Task: estimate the HSE06 hybrid DFT result for the point defect Ir_Ge in A15 triniobium germanide (Ir doping level: 12.5%).
Answer: near-Fermi-level density of states (DOS, window half-width ≈ 0.4 eV) 0.746 states/eV per atom

Q: What does EAM (force field) give for Al₅CoCu (space group R3m) (remark: doubtful: it relaxed to a cell whose proportions differ from the given one's by over 8%)?
A: The compression modulus is 92 GPa.

Q: What does MS-PBEl give for Be₁₂Nb (space group I4/mmm)?
A: The near-Fermi-level density of states (DOS, window half-width ≈ 0.4 eV) is 0.193 states/eV per atom.

Task: estimate the r2SCAN meta-GGA result for CrKTe₂ (space group R-3m).
Answer: total magnetic moment per atom 0.75 μB per atom

Q: What does r2SCAN meta-GGA give for the (010) surface of IrBiSe (space group P21/c) (9.5 Å film)?
A: The surface energy is 1.06 J/m^2.

Task: estimate the HSEsol result for Y3Sc3C2 (space group C2).
Answer: computed E_g 0.00 eV

Q: What does DFT-LDA give for the (010) surface of In5As2Sb3 (space group Cm) (6.7 Å film) (remark: doubtful: it includes the strain energy of another functional's geometry)?
A: The surface energy is 0.57 J/m^2.

Task: estimate the r2SCAN meta-GGA result for the point defect Te_Cu⁰ in CuScSrTe₃ (space group P2₁/m) (24-atom supercell, referenced to the pure elements).
Answer: formation energy 1.34 eV

Task: estimate the r²SCAN+SOC result for the point defect Nb_Zr in Ge₂WZr₂ (space group P4/mbm) (substituted fraction x = 1/12) (remark: doubtful: it includes the strain energy of another functional's geometry).
Answer: substitutional energy 1.06 eV

Q: What does AM05 give for the (110) surface of CsRbTe3 (space group Cmc21) (6.8 Å film)?
A: The ionisation energy is 3.61 eV.

Q: What does r2SCAN meta-GGA give for a neutral N vacancy in HfTiN2 (space group I41/amd) (32-atom cell)?
A: The near-Fermi-level density of states (DOS, window half-width ≈ 0.4 eV) is 0.389 states/eV per atom.

Task: estimate the HSE06 hybrid DFT result for a neutral Rh-on-Ge antisite (5-fold site) in La2Rh4AlGe3 (space group P-4m2) (30-atom cell, from the pure elements) (remark: doubtful: it includes the strain energy of another functional's geometry).
Answer: formation energy 1.89 eV

Q: What does r2SCAN meta-GGA give for the point defect V_Li⁰ in double perovskite Ba₂LiO₆Os (simulation box of 40 atoms)?
A: The mean outward NN displacement Δr around the defect is 0.052 Å and the largest atomic shift in the host crystal is 0.052 Å.

Task: estimate the HSE06 hybrid DFT result for the point defect V_Se⁰ in spinel magnesium indium selenide (28-atom supercell, referenced to the pure elements) (remark: doubtful: it includes the strain energy of another functional's geometry).
Answer: formation energy 2.56 eV

Task: estimate the HSE06 hybrid DFT result for the point defect Hᵢ⁰ in Ga₂RaSe₆Si (space group P1) (30-atom supercell, referenced to the pure elements) (remark: doubtful: it includes the strain energy of another functional's geometry).
Answer: formation energy 2.29 eV

Task: estimate the DFT (PBEsol) result for Al₂BaSi₂ (space group I4/mmm).
Answer: near-Fermi-level density of states (DOS, window half-width ≈ 0.4 eV) 0.266 states/eV per atom

Task: estimate the HSE06 hybrid DFT result for the (010) surface plane of Al₄AsPSb₂ (space group Cm) (10.4 Å thick film).
Answer: surface energy 0.68 J/m^2

Task: estimate the optB88-vdW result for the (100) surface plane of AgAuSc (space group P4/nmm) (8.8 Å thick film).
Answer: computed E_g 0.00 eV

Task: estimate the HSE06 hybrid DFT result for the point defect Ga_Pb (next to 4 Se and 2 Te) in Pb₃Se₃SnTe (space group Amm2) (substituted fraction x = 1/12).
Answer: computed highest occupied to lowest unoccupied eigenvalue gap 0.000 eV

Task: estimate the r2SCAN meta-GGA result for the point defect Hᵢ⁰ in La₃O₇Sb (space group Cmcm) (44-atom supercell, referenced to the pure elements) (remark: doubtful: the cell isn't fully relaxed).
Answer: formation energy 1.65 eV

Task: estimate the DFT (PBEsol) result for the point defect Pd_Sc⁰ in PPdSc (space group Pnma) (24-atom supercell, referenced to the pure elements).
Answer: formation energy 3.20 eV

Task: estimate the WC result for the (100) surface plane of sodium tetrathiotantalate (space group I-42m) (15.4 Å thick film).
Answer: computed smallest direct gap 1.772 eV

Q: What does r²SCAN-L give for the point defect Asᵢ⁰ in AsMgRu (space group Pnma) (24-atom supercell, referenced to the pure elements) (remark: doubtful: it includes the strain energy of another functional's geometry)?
A: The formation energy is 3.10 eV.

Q: What does r2SCAN meta-GGA give for the point defect Ga_Pt (site 2 of 3) in Ge₃NiPt₄Sr₂ (space group P-4m2) (Ga doping level: 25%)?
A: The near-Fermi-level density of states (DOS, window half-width ≈ 0.4 eV) is 0.643 states/eV per atom.